First-principles data

Crystal & Symmetry & Case & experiment & Theory & Remark & Result \\
\hline
monoclinic Al4Ni3 & C2/m, monoclinic & - & - & PBE & - & formation energy -0.41 eV per atom \\
monoclinic CNNb2 & C2/m, monoclinic & (100)-oriented surface, 13.4 Å thick film & - & r2SCAN+rVV10 & - & density of states within about 0.2 eV of the Fermi level 0.354 states/eV per atom \\
CuPt-ordered GaP0.5As0.5 & - & (11-20)-oriented surface, 8.0 Å thick film & - & PET-OMAD-S (machine-learned potential) & - & surface energy 0.73 J/m² \\
trigonal AlAs3GaIn & P3m1, trigonal & (11-20)-oriented surface, 6.2 Å thick film & - & r2SCAN & - & calculated band gap 0.69 eV \\
rhombohedral GeHg2Li4Mg & R3m, rhombohedral & neutral point defect Li_{Hg} (14-fold site), calculated in a cell of 32 atoms & - & PBEsol & - & density of states within about 0.4 eV of the Fermi level 0.261 states/eV per atom \\
rhombohedral C5Ti8 & R-3m, rhombohedral & neutral point defect B_{i}, calculated in a cell of 26 atoms & - & r2SCAN & - & density of states within about 0.4 eV of the Fermi level 0.448 states/eV per atom \\
hexagonal CrGeNb & P-62m, hexagonal & (10-10)-oriented surface, 17.4 Å thick film & - & PBEsol & doubtful & work function 4.39 eV \\
orthorhombic ordered Si0.5Ge0.5 & Pmma, orthorhombic & - & - & PET-OMat-S (machine-learned potential) & - & bulk modulus 72 GPa \\
LuNi2B2C & I4/mmm & (100) surface, 5.1 Å film & - & r2SCAN & doubtful: it includes the strain energy of another functional's geometry & surface energy 2.51 J/m² \\
cubic As4HgNaSc3 & P-43m, cubic & - & - & vdW-DF-C09 & - & calculated band gap 0.71 eV \\
orthorhombic Co2NiSi6 & Immm, orthorhombic & (100)-oriented surface, 7.6 Å thick film & - & PBE & - & mean distance to the nearest neighbour 2.319 Å; distance between the film's outermost nuclei 5.878 Å; shortest distance between two atoms 2.289 Å \\
ZrTi2N3 & P-3m1 & - & - & PBE & - & density of states within about 0.2 eV of the Fermi level 0.357 states/eV per atom \\
L21 Co2FeSi & - & - & a = 5.64 Å (bulk) & PBEsol & - & lattice constant a 5.547 Å \\
fcc platinum & - & (001)-oriented surface, 17.6 Å thick film & Pt (Fm-3m): mean surface energy 2.28 J/m² (polycrystal) & RPBE & doubtful: it includes the strain energy of another functional's geometry & surface energy 1.61 J/m² \\
monoclinic AlGa3GeO8 & Cm, monoclinic & neutral point defect V_{O} (site 4 of 8), relative to the pure elements, supercell of 26 atoms & - & MACE-MPA-0 (machine-learned potential) & - & formation energy 4.49 eV \\
trigonal H2NiO2 & P-3m1, trigonal & two-dimensional crystal, 4L & - & rev-vdW-DF2 & - & cleavage energy 0.55 J/m² \\